First-principles data

crystal, space group, case, functional, result
tetragonal Ag2MgGeSe4, "I-4, No. 82", -, phonons at Γ and the response to a field (r²SCAN), static permittivity entered in the AMSET transport calculation 9.7; effective polar phonon energy 21 meV
Ti8Tl4CN3, P-3m1, -, r2SCAN meta-GGA, volume per atom 15 Å³/atom
HfV2O6, Pbcn, -, r²SCAN+U, modulus of rigidity 99 GPa; elastic modulus (E) 261 GPa
Ge4SeS3, P-1, -, Boltzmann equation in r²SCAN+D4, "proportion of κL due to wave-like phonon tunnelling at room temperature (Boltzmann equation, r2SCAN) 4.00 %; directionally averaged lattice thermal conductivity κL at room temperature from the r2SCAN phonon BTE 3.98 W/(m·K); mean relative phonon linewidth at room temperature (dispersion-corrected r2SCAN) 1.2 %; smallest principal value of the lattice thermal conductivity tensor at room temperature from the Boltzmann transport equation with r²SCAN 1.12 W/(m·K); maximum-to-minimum directional phonon thermal conductivity ratio at room temperature from vdW-corrected r²SCAN 6.72"
tetragonal TlGaSe2 (thallium gallium diselenide), "I4/mcm, No. 140", -, r²SCAN+rVV10, modulus of rigidity 18 GPa; elastic modulus (E) 46 GPa
monoclinic ZnGeAsP, "Cc, No. 9", temperature: 300, r2SCAN meta-GGA, "phonon thermal conductivity κph in the direction where it is highest, from the Boltzmann equation with r2SCAN at room temperature 23.47 W/(m·K); isotope-pure κph at room temperature, averaged over directions (BTE, r2SCAN) 22.99 W/(m·K); four-phonon (4ph) share of scattering among the phonons responsible for heat transport at room temperature from the Peierls–Boltzmann equation in r2SCAN 7.1 %; mean free path above which phonons carry half of the heat at room temperature (Boltzmann transport, r²SCAN) 240.6 nm; lattice thermal conductivity κa at room temperature from r2SCAN BTE calculations 22.14 W/(m·K); BTE-calculated b-direction phonon thermal conductivity κph at room temperature in r2SCAN 20.77 W/(m·K)"
orthorhombic In4S3, "Pnnm, No. 58", -, "strained cells' levels (r²SCAN, without spin-orbit coupling)", hole deformation potential 2.7 eV
Sc2Mg2Hf, I4/mmm, -, r2SCAN meta-GGA, crystallographic density Dx 4.55 g/cm^3; energy above the lowest-energy combination of other phases -2 meV per atom; atomization energy per atom 3.60 eV per atom; total density of states (TDOS) at EF 0.73 per eV per atom
orthorhombic Ti3Nb, "Pmmn, No. 59", -, r2SCAN meta-GGA, modulus of rigidity 29 GPa; elastic modulus (E) 80 GPa
orthorhombic YGe3, "Cmcm, No. 63", -, r²SCAN+rVV10, second-largest principal plasma energy ħω_p as a fraction of the largest 0.95; α_sol (flat surface) 35 %; light transmittance τv of a layer of thickness 10 nm under daylight illumination 25 %; Q_LSP (−ε′/ε″) at 633 nm 0.44; optical reflectance for 633 nm light 67 %; reflectance difference between polarizations at 633 nm 23 points
tetragonal Rh4ZnSi2, "I4/mmm, No. 139", -, r2SCAN meta-GGA, modulus of rigidity 90 GPa; elastic modulus (E) 237 GPa
orthorhombic Y3Cu2Ga3, "Cmcm, No. 63", -, r2SCAN meta-GGA, E_form -0.6 eV per atom
MgMn4O8, P-1, -, r²SCAN+U, K0 108 GPa
Li2TiTeO6, Pnn2, -, "r²SCAN with independent particles and HSE06's gap, at long wavelengths", independent-particle birefringence Δn in the long-wavelength limit 0.106; independent-particle refractive index in the long-wavelength limit 1.97
B4 magnesium oxide, -, -, HSE06 hybrid DFT, "lattice thermal conductivity (LTC) along the highest-LTC direction, HSE06-BTE, 300 K 123.38 W/(m·K); HSE06 isotope effect P = κ_pure/κ_nat − 1 on the lattice thermal conductivity at room temperature 11.0 %"
(121)-oriented monoclinic La4Bi3Se surface, "P2/c, No. 13", -, r²SCAN+rVV10, surface energy 0.6 J/m²